Simulation summary

- clean aluminum (111) surface, ordered monolayer of the phosphonic acid C12H27O3P (R-PO(OH)2 → RPO3H* + ½ H2, R = dodecyl), surface density 4.84 molecules per nm², 1 in each cell: r2SCAN+rVV10 on rev-vdW-DF2 geometries (remark: this kind of calculation missed its lab check; such changes were mostly too negative; a thicker slab binds a little more weakly) Φ_coated − Φ_uncoated -2.24 eV
- W(110), with half a layer of O in threefold hollows (2×1), O atom (in ClMoO2; bonded to Mo, and to W of the surface; one of 2 alike) of the adsorbed product of the step MoO2Cl2 → MoO2Cl* + Cl*, coverage 0.88 per nm²: PBEsol ΔSCF on r2SCAN+rVV10 geometries (remark: not checked against measurements; the product may have lower forms) O 1s BE shift (after adding the work function of the surface without adsorbates, reference: O attached to Mo in MoO2Cl2 vapor) -3.04 eV
- Al-site Ni at the commensurate RuAl(110)/3C-SiC(111) heterointerface, Si-terminated on the SiC side, one solute atom per 1.64 nm², with SiC strained 0.8% and -1.3% to fit a 13:20 surface-cell match at 16.1° rotation: RPBE (remark: not checked against measurements; an idealized interface, with no sites tried inside the SiC) segregation energy at the most stable site, relative to a substitutional site in bulk RuAl (negative = favorable segregation) -0.75 eV
- gaseous GeH3(NiPr2), name: (diisopropylamino)germane: G0W0@ωB97X-D3(BJ)//ωB97X-D3(BJ) binding energy of occupied level 1 counted down from the HOMO, degenerate levels counted once 8.1 eV, binding energy of occupied level 2 counted down from the HOMO, degenerate levels counted once 11.0 eV, binding energy of occupied level 3 counted down from the HOMO, degenerate levels counted once 11.8 eV, binding energy of occupied level 4 counted down from the HOMO, degenerate levels counted once 12.1 eV, binding energy of occupied level 5 counted down from the HOMO, degenerate levels counted once 12.1 eV, binding energy of occupied level 6 counted down from the HOMO, degenerate levels counted once 12.7 eV
- gas-phase conversion of Ta(OH)2Cl3 to Ta(OH)3Cl2 via protonolysis by H2O with release of HCl: transition-state theory with Eckart tunneling on PBE0-D3(BJ)//ωB97X-D3(BJ) (remark: the same calculation in ωB97M-V missed its lab check on rates) log10(k_∞/cm³ molecule⁻¹ s⁻¹) at 100 °C -14.2, log10(k_∞/cm³ molecule⁻¹ s⁻¹) at 200 °C -14.1, log10(k_∞/cm³ molecule⁻¹ s⁻¹) at 300 °C -14.0, log10(k_∞/cm³ molecule⁻¹ s⁻¹) at 400 °C -13.8
- gaseous GeMe2(tBu), name: (tert-butyl)dimethylgermanium: G0W0@ωB97X-D3(BJ)//ωB97X-D3(BJ) (remark: not checked against measurements) binding energy of occupied level 7 counted down from the HOMO, degenerate levels counted once 13.1 eV, binding energy of occupied level 8 counted down from the HOMO, degenerate levels counted once 13.6 eV, binding energy of occupied level 9 counted down from the HOMO, degenerate levels counted once 13.9 eV, binding energy of occupied level 10 counted down from the HOMO, degenerate levels counted once 14.4 eV, binding energy of occupied level 11 counted down from the HOMO, degenerate levels counted once 14.9 eV, binding energy of occupied level 12 counted down from the HOMO, degenerate levels counted once 15.0 eV
- COOH* → CO2* + H* on Al/Cu-terminated θ-CuAl2(101): r2SCAN+rVV10//rev-vdW-DF2 (remark: the same calculation in rev-vdW-DF2 missed its lab check) E_a from the adsorbed reactant 1.04 eV
- SrF2(111) facet, reaction Sr(NMe2)2* → Sr vacancy + Sr(NMe2)2(g) at a top Sr atom (originally bonded to 7 F), 1.29 nm^2 surface supercell: RPBE//r2SCAN+rVV10 (remark: not checked against measurements) etch product desorption energy 3.10 eV